Q: What does BEEF-vdW give for the (10-11) surface of Fe2CoNi2 (space group R-3m) (8.6 Å film) (remark: doubtful: it includes the strain energy of another functional's geometry)?
A: The surface energy γ is 2.37 J/m2.

Task: estimate the PET-OMat-S (machine-learned potential) result for MoGe2 (0001) (space group P6222, hexagonal) (film 9.0 angstroms in thickness).
Answer: surface energy γ 1.14 J/m2

Q: What does DFT (PBEsol) give for the (100) surface of VP (space group I41md) (14.1 Å film)?
A: The surface energy γ is 3.13 J/m2.

Task: estimate the DFT-LDA result for In2S (10-10) (space group P31m, trigonal) (film 5.7 angstroms in thickness) (remark: doubtful: it includes the strain energy of another functional's geometry).
Answer: surface energy γ 0.42 J/m2

Q: What does r2SCAN+rVV10 give for CoRuP2 (001) (space group P21/m, monoclinic) (film 17.3 angstroms in thickness)?
A: The surface energy γ is 2.02 J/m2.

Task: estimate the DFT-LDA result for Ca2Cu2Sn (010) (space group C2/c, monoclinic) (film 11.2 angstroms in thickness) (remark: doubtful: it includes the strain energy of another functional's geometry).
Answer: surface energy γ 0.95 J/m2

Task: estimate the DFT-LDA result for HfZr2Ag (110) (space group P4/mmm, tetragonal) (film 11.1 angstroms in thickness) (remark: doubtful: it includes the strain energy of another functional's geometry).
Answer: surface energy γ 2.06 J/m2

Task: estimate the DFT (PBEsol) result for the (100) surface of Mg8In3 (space group C2/m) (9.6 Å film).
Answer: surface energy γ 0.80 J/m2

Task: estimate the BEEF-vdW result for ZnP2 (010) (space group Pna21, orthorhombic) (film 10.2 angstroms in thickness) (remark: doubtful: it includes the strain energy of another functional's geometry).
Answer: surface energy γ 1.13 J/m2

Q: What does r2SCAN+rVV10 give for Zr2Ni2GaSb (110) (space group I-42d, tetragonal) (film 4.2 angstroms in thickness)?
A: The surface energy γ is 2.07 J/m2.

Q: What does DFT (r2SCAN) give for Ti4GaC2Se (11-20) (space group P-6m2, hexagonal) (film 4.7 angstroms in thickness)?
A: The surface energy γ is 2.18 J/m2.

Q: What does PET-MAD-S 1.6 (machine-learned potential) give for Ta5W4Cu (110) (space group P4/mmm, tetragonal) (film 9.1 angstroms in thickness)?
A: The surface energy γ is 2.92 J/m2.

Q: What does WC give for CaLa3Pt2 (110) (space group Pmc21, orthorhombic) (film 13.0 angstroms in thickness) (remark: doubtful: it includes the strain energy of another functional's geometry)?
A: The surface energy γ is 0.86 J/m2.

Q: What does N12-SX give for the (100) surface of NaBeP (space group P4/nmm) (5.6 Å film) (remark: doubtful: it includes the strain energy of another functional's geometry)?
A: The surface energy γ is 0.75 J/m2.

Q: What does HSE12 give for Mg2Ga (10-10) (space group R32, rhombohedral) (film 4.6 angstroms in thickness) (remark: doubtful: it includes the strain energy of another functional's geometry)?
A: The surface energy γ is 0.75 J/m2.

Task: estimate the SOGGA result for Cu8Si (101) (space group I4/mmm, tetragonal) (film 13.1 angstroms in thickness) (remark: doubtful: it includes the strain energy of another functional's geometry).
Answer: surface energy γ 1.93 J/m2

Task: estimate the hybrid DFT (HSE06) result for V11Co (001) (space group Immm, orthorhombic) (film 6.1 angstroms in thickness) (remark: doubtful: it includes the strain energy of another functional's geometry).
Answer: surface energy γ 3.09 J/m2

Task: estimate the hybrid DFT (HSE06) result for La3Pt4Ge2 (110) (space group C2/m, monoclinic) (film 8.0 angstroms in thickness) (remark: doubtful: it includes the strain energy of another functional's geometry).
Answer: surface energy γ 1.22 J/m2

Q: What does r2SCAN+rVV10 give for Pb2SnS2Se (11-20) (space group P-3m1, trigonal) (film 8.4 angstroms in thickness) (remark: doubtful: it includes the strain energy of another functional's geometry)?
A: The surface energy γ is 0.36 J/m2.

Task: estimate the DFT (PBEsol) result for Hf5Ru4Co (110) (space group P4/mmm, tetragonal) (film 4.5 angstroms in thickness).
Answer: surface energy γ 2.24 J/m2

Task: estimate the DFT (r2SCAN) result for MgHg2Te3 (010) (space group Cc, monoclinic) (film 13.7 angstroms in thickness).
Answer: surface energy γ 0.25 J/m2

Q: What does r2SCAN+SOC give for BaSi2 (001) (space group P4332, cubic) (film 8.3 angstroms in thickness) (remark: doubtful: it includes the strain energy of another functional's geometry)?
A: The surface energy γ is 0.77 J/m2.

Task: estimate the optB88-vdW result for HfTi5In6 (001) (space group Immm, orthorhombic) (film 6.3 angstroms in thickness) (remark: doubtful: it includes the strain energy of another functional's geometry).
Answer: surface energy γ 1.34 J/m2

Task: estimate the HSE12s result for MnPt3Cu (110) (space group Cmcm, orthorhombic) (film 7.6 angstroms in thickness) (remark: not the ground state; doubtful: it includes the strain energy of another functional's geometry).
Answer: surface energy γ 1.89 J/m2